delafossite PdCoO2, under 2.5 GPa
functional: HSE06
density of states within about 0.2 eV of the Fermi energy: 0.078 states/eV per atom

Ca2Cu2AsSb (space group P-6m2, No. 187)
functional: MACE-MPA-0 (machine-learned potential)
min. optical phonon freq. at Γ (imag. as negative): 55.21 cm⁻¹

Hf2CrN (space group Immm, No. 71)
functional: LDA
heat of formation: -0.90 eV atom⁻¹

PdPtS4Cl4 (space group P-1, No. 2)
functional: rVV10
heat of formation: -0.50 eV atom⁻¹

Cu4SnAs10 (space group R3m)
functional: HSE12s+SOC
computed E_g^dir: 0.867 eV

La2Zn3NiAl2 (space group P3m1, No. 156)
functional: r2SCAN
mean atomic volume: 20.8 A^3/atom

InGaAl2Sb4 (space group I-4)
functional: PBEsol
remark: doubtful
total (electronic + ionic) dielectric constant: 16.3

FeCuS (space group P4/nmm, No. 129)
functional: PBEsol
crystal density: 6.657 g/cm³
mean distance to the closest neighbouring atom: 2.284 Å

WMoAgAl9 (space group P312, No. 149)
functional: r2SCAN+SOC
density of states within about 0.4 eV of the Fermi energy: 0.422 states/eV per atom

CaY2Al9 (space group R-3m, No. 166)
functional: PBEsol
remark: without LO-TO splitting
top zone-centre optical mode: 383 cm⁻¹

Na3WO3F3 (space group R3, No. 146)
functional: AK13
computed electronic band gap: 5.20 eV

HgZn5Te6 (space group C222, No. 21)
functional: LDA
remark: doubtful: it includes the strain energy of another functional's geometry
heat of formation: -0.33 eV atom⁻¹